crystal	symmetry	system	functional	remark	result	measured
ordered Hf0.5Ti0.5S3	Pm	p-type carriers	r²SCAN + spin-orbit coupling	The undoped crystal's own electrons and holes change the coefficient by 10 μV/K or more up to 10¹⁹ per cm³ at 900 K, and the second set's often at heavier doping and lower temperature too. Those values hang on the gap, and on giving electrons and holes the same relaxation time. r2SCAN usually makes a gap too narrow. HSE06 gives these bands a gap of 1.46 eV	900 K Seebeck coefficient when doped to 1e+18 carriers per cubic centimeter 233 μV K⁻¹; 900 K Seebeck coefficient when doped to 1e+19 carriers per cubic centimeter 505 μV K⁻¹; 900 K Seebeck coefficient when doped to 1e+20 carriers per cubic centimeter 335 μV K⁻¹; 900 K Seebeck coefficient when doped to 1e+21 carriers per cubic centimeter 157 μV K⁻¹	-
PdLaSb2	P4/nmm	-	r²SCAN+rVV10	without LO-TO splitting	highest Γ-point phonon frequency 172 1/cm	-
Al2SeO6	Pnnm	-	HSE06 hybrid DFT	-	ion-clamped dielectric constant 3.32; index of refraction (n) 1.82; birefringence Δn 0.121; below-bandgap Fresnel reflectance 0.085; optical polarizability 8.82 Å³ per formula unit	-
ordered W0.5Mo0.5Te2	Cmm2	-	r²SCAN + spin-orbit coupling	The undoped crystal's own electrons and holes change the coefficient by 10 μV/K or more up to 10¹⁹ per cm³ at 900 K, and the second set's often at heavier doping and lower temperature too. Those values hang on the gap, and on giving electrons and holes the same relaxation time. r2SCAN usually makes a gap too narrow. HSE06 gives these bands a gap of 1.07 eV	ratio of electrical conductivity to relaxation time at 600 K without doping 0.0024 ×10¹⁸ per Ω m s; ratio of electrical conductivity to relaxation time at 900 K without doping 0.070 ×10¹⁸ per Ω m s	-
IrLa2O5	I4/m	-	r2SCAN meta-GGA	has imaginary modes; may be too low, without LO-TO splitting	maximum phonon wavenumber 747 1/cm	-
ZnCaSi3O8	P-1	n-type carriers	HSE06 + spin-orbit coupling	-	900 K Seebeck coefficient when doped to 1e+18 carriers per cubic centimeter -544 μV K⁻¹; 900 K Seebeck coefficient when doped to 1e+19 carriers per cubic centimeter -347 μV K⁻¹; 900 K Seebeck coefficient when doped to 1e+20 carriers per cubic centimeter -164 μV K⁻¹	-
ZnMg2Se2S	Cmc21	absolute temperature 600 K	r2SCAN meta-GGA	-	lattice contribution to the thermal conductivity 4.7 W m-1 K-1; isotopically pure κph 4.8 W m-1 K-1; κL at 100 nm grain size 2.9 W m-1 K-1; phononic thermal diffusivity 2.8 mm²/s; isochoric volumetric heat capacity 1.70 MJ/(m³ K); heat-capacity-weighted phonon–phonon linewidth in per cent of frequency 2.8	-
CsC8	P6/mmm	-	r2SCAN meta-GGA	-	plasma frequency 3.9 eV; root-mean-square Fermi velocity 0.62 ×10⁶ m/s; DOS at EF summed over both spin channels 0.22 per eV per atom; λ 0.38; transport e-ph coupling strength (λtr) 0.41; λtr-weighted median phonon energy 86 meV	CsC8 (phase not stated): plasma energy = 2 eV (single crystal, along c, approximate, effective Drude value, E parallel to c, polarized optical reflectance)
Sc4GeTe4	C2/m	-	HSE06 + spin-orbit coupling	-	relaxation-time-normalized electrical conductivity of the undoped crystal along its most conductive axis at 300 K 30 ×10¹⁸ per Ω m s; relaxation-time-normalized electrical conductivity of the undoped crystal along its most conductive axis at 600 K 32 ×10¹⁸ per Ω m s; relaxation-time-normalized electrical conductivity of the undoped crystal along its most conductive axis at 900 K 34 ×10¹⁸ per Ω m s; second-largest principal value of intrinsic σ/τ at 300 K 27 ×10¹⁸ per Ω m s; second-largest principal value of intrinsic σ/τ at 600 K 30 ×10¹⁸ per Ω m s; second-largest principal value of intrinsic σ/τ at 900 K 34 ×10¹⁸ per Ω m s	-
Zn2HgMgSe4	I-42m	-	r²SCAN and r²SCAN+rVV10	signs depend on the cell's orientation	electronic part of the linear electro-optic coefficient r63 -3.09 pm/V; electronic part of the linear electro-optic coefficient r41 -3.05 pm/V	-
RbCrV2O7	P2/c	-	r²SCAN+U and HSE06	-	ion-clamped dielectric constant 4.11; vibrational part of the static dielectric constant 8.56; index of refraction (n) 2.03; birefringence Δn 0.273; below-bandgap Fresnel reflectance 0.115; optical polarizability 16.8 Å³ per formula unit	-
Pt3ZnO6	Cmmm	absolute temperature 300 K	r2SCAN meta-GGA	-	phonon thermal conductivity in the a direction inside one 100 nm grain 8.9 W m-1 K-1; b-axis lattice thermal conductivity of a single 100 nm grain 8.0 W m-1 K-1; c-axis κph within one 100 nm crystallite 15 W m-1 K-1	-
Ag2SiSe3	P21/c	-	HSE06 + spin-orbit coupling	-	ni at 900 K 1.8e+15 cm⁻³	-
MgCaSe2	R-3m	absolute temperature 600 K	r2SCAN meta-GGA	-	phonon frequency below which 50% of the heat is carried for a grain size of 100 nm 94 1/cm; phonon frequency below which 90% of the heat is carried for a grain size of 100 nm 155 1/cm	-
Sn2Mg2AsP3	C2	absolute temperature 300 K	r²SCAN+rVV10	-	phonon thermal conductivity in the a direction inside one 100 nm grain 5.7 W m-1 K-1; b-axis lattice thermal conductivity of a single 100 nm grain 5.1 W m-1 K-1; c-axis κph within one 100 nm crystallite 5.2 W m-1 K-1	-
O3-type CrNaS2	-	-	r2SCAN meta-GGA	-	single-axis rms displacement u_rms (Na, 298 K) 0.117 Å; single-axis rms displacement u_rms (Cr, 298 K) 0.074 Å; single-axis rms displacement u_rms (S, 298 K) 0.081 Å	-